DFT results

Within r2SCAN, HfSiS (P4/nmm) is found to have an enthalpy of formation of -1.3 eV per atom.